compound  symmetry  system  functional  result
trigonal Al8Se5S3  P3m1  -  HSE06@PBE  calculated direct band gap 3.168 eV
GeSSe  -  sheet, in-plane ε_xx = ε_yy = -2%  PBE+D3(BJ)  lowest zone-center optical phonon frequency (negative if imaginary) 84.60 1/cm
half-Heusler ZrPtSn  -  -  WC  calculated direct band gap 1.611 eV
orthorhombic MoFeNi2P2  Amm2  biaxially strained by +2% in the (001) plane, cell otherwise fixed  SevenNet-0 (machine-learned potential)  E_strain 11.32 meV/atom; half-trace of the in-plane stress tensor (compression negative) 7.206 GPa